First-principles data

| Crystal | Case | Theory | Remark | Result |
|---|---|---|---|---|
| clean W(110) | reaction Mo(C6H6)2 → C12H11Mo* + H* (by C-H scission) at a full inhibitor layer of butanethiol (bound by BuSH → C4H9* + S* + ½ H2; 2.7 per nm²), lateral cell area 1.48 nm², under 10 Pa of gas | transition-state theory on optB88-vdW//r²SCAN+rVV10 | not checked against measurements; a structure isn't fully relaxed; from a constrained structure, not a true saddle; the inhibitors move aside, over an unknown barrier; the top may be a constrained point on the way into the layer; the true top may be higher; with estimated vibrations | log10 of the fraction of impinging molecules that react at 250 °C -10.2 |
| single H atom inserted into amorphous Ti₃₅Al₁₅N₅₀ | in one cell, at the highest saddle of the easiest endless path, with nearby atoms Ti 1.69, Al 1.88, N 2.06 Å away, without zero-point energy | PBEsol on rescaled r²SCAN geometries | not checked against measurements; one hop may have a higher saddle; for H in metallic glasses such barriers are mostly above the measured ones; a learned potential made the glass | permeability activation energy EΦ per atom referenced to H₂(g) 1.28 eV; diffusion activation energy 1.99 eV |
| clean Mo(110) | C atom (in C12H11Mo; bonded to 2 C and Mo, and to 2 Mo of the surface) of reacted Mo(C6H6)2 (split into C12H11Mo (on Mo) and H (on Mo)), at a coverage of 0.89/nm² | PBEsol ΔSCF on r²SCAN+rVV10 geometries | its lab check passed, but had no case like this; other products may be lower | carbon 1s electron binding energy below the Fermi level after calibration against a single experimental peak 284.37 eV |
| gaseous CoI⁺ | cation of: cobalt monoiodide | ωB97M-V//ωB97X-D3(BJ) | - | ground-state multiplicity 4 |